Formula  System  Theory  Remark  Δz above the uppermost heavy atom of the adsorbate-free surface [Å]
monoclinic HfO2(-111) hydroxylated to 2.3 bridged and 2.3 terminal OH groups/nm²  C atom (in C10H24N3W; bonded to N and 3 C; C-N 1.44 Å, C-C 1.53 to 1.54 Å) of the adsorbed product of the step O-H* + W(NtBu)2(NMe2)2 → O-W(NtBu)2(NMe2)* + HNMe2, areal coverage of 0.76 per square nanometer  r2SCAN+rVV10  the product may have lower forms  3.6
uncovered (111) face of CoSi2 with a terminal silicon–cobalt–silicon trilayer  Nb atom (in Cl3Nb; bonded to 3 Cl, and to 4 Si and 3 Co of the surface) of reacted NbCl5 (split into Cl3Nb (on Co and Si) and 2 × Cl (on Si)), areal coverage of 0.91 per square nanometer  r2SCAN+rVV10  other products may be lower  1.2